transition-state theory on rev-vdW-DF2//r2SCAN+rVV10 gives p-toluidine adsorbed on amorphous SiO2 surface with an OH density of 4.1 nm⁻² (at a gas pressure of 10 Pa, in a 1.45 nm² simulation cell) (remark: not checked against measurements; one patch of a glass that a learned potential made; the slab has a lower form) a lg θeq for molecular adsorption at 250 °C, with no reactions considered of -4.6.
transition-state theory on ωB97M-V//r2SCAN+rVV10 predicts that H2 adsorbed on non-crystalline Ta2O5 with 4.7 OH groups per square nanometre and Ru(EtCp) grafted onto O by reaction of 1,1′-diethylruthenocene with a surface O-H group (EtCpH eliminated) (at a gas pressure of 10 Pa, in a 1.27 nm² simulation cell) (remark: not checked against measurements; one patch of a glass that a learned potential made; the adsorbed molecule has a nearly broken bond; the slab has a lower form) has a lg θeq for molecular adsorption at 250 °C, with no reactions considered of -5.9.
transition-state theory on optB88-vdW//r2SCAN+rVV10 predicts that H2 adsorbed on a full inhibitor layer of ethanol (bound by EtOH + OH* → C2H5O* + H2O; 4.1 per nm²) on amorphous TiO2 surface with an OH density of 4.1 nm⁻² (at a gas pressure of 10 Pa, in a 1.46 nm² simulation cell) (remark: r2SCAN+rVV10 missed its lab check on layers' densities and losses; one patch of a glass that a learned potential made) has a lg θeq for molecular adsorption at 250 °C, with no reactions considered of -7.3.
transition-state theory on ωB97M-V//r2SCAN+rVV10 predicts that tetrakis(dimethylamido)hafnium adsorbed on a full inhibitor layer of CF3COOH (bound by CF3COOH + OH* → C2O2F3* + H2O; 4.2 per nm²), less one molecule per cell, on amorphous HfO2 with 6.7 OH per nm² (1.19 nm² cell, gas at 10 Pa) (remark: not checked against measurements; one patch of a glass that a learned potential made; with estimated vibrations) has a lg θeq for molecular adsorption at 250 °C, with no reactions considered of -6.3.
transition-state theory on HSE06-D3(BJ)//r2SCAN+rVV10 gives H2 adsorbed on Cu2O(100) with 5.6 bridging OH per nm² (a model of copper's native oxide), carrying the product of Mo(CO)6 → Mo(CO)5* + CO (1.43 nm² cell, gas at 10 Pa) (remark: not checked against measurements) a lg θeq for molecular adsorption at 250 °C, with no reactions considered of -6.7.
transition-state theory on r2SCAN+rVV10 predicts that MoCl5 adsorbed on a full inhibitor layer of acetic acid (bound by AcOH → C2H3O2* + H*; 3.2 per nm²), less one molecule per cell, on bare C54 TiSi2(001) surface (at a gas pressure of 10 Pa, in a 1.57 nm² simulation cell) (remark: not checked against measurements; the slab has a lower form; with estimated vibrations) has a lg θeq for molecular adsorption at 400 °C, with no reactions considered of 0.0.
transition-state theory on HSE06-D3(BJ)//r2SCAN+rVV10 predicts that butanethiol adsorbed on amorphous Si2N2O with 1.7 NH2, 3.4 OH and 3.4 NH per nm² (1.18 nm² cell, gas at 10 Pa) (remark: not checked against measurements; one patch of a glass that a learned potential made; the slab has a lower form) has a lg θeq for molecular adsorption at 250 °C, with no reactions considered of -5.9.
transition-state theory on rev-vdW-DF2//r2SCAN+rVV10 predicts that bis(cyclopentadienyl)dihydridomolybdenum adsorbed on a full inhibitor layer of aniline (bound by aniline → C6H6N* + ½ H2; 2.0 per nm²), less one molecule per cell, on bare W(110) slab (at a gas pressure of 10 Pa, in a 1.48 nm² simulation cell) (remark: not checked against measurements; with estimated vibrations) has a lg θeq for molecular adsorption at 250 °C, with no reactions considered of 0.0.